LDA predicts that HfZrI₃BrCl₂ (P1, No. 1) (remark: doubtful: it includes the strain energy of another functional's geometry) has a mixing enthalpy with respect to C2 HfZrI₄Cl₂ and C2 HfZrBr₄Cl₂ of 4.959 meV atom⁻¹.